Task: estimate the PBEsol on HSE06 geometries result for a substitutional germanium dopant neighboring a substitutional zinc dopant (Ge_Si–Zn_Si) in silicon-I (charge +1, spin 3/2, about C3v symmetry, nucleus: Si with 4 Si at 2.36 Å, 5.92 Å from the atom with the most spin, mean of 3 alike) (remark: the ground state is unsure; probably depends on the cell's size; sensitive to the k-mesh).
Answer: net spin on the atom (in its Voronoi cell) 0.030 electrons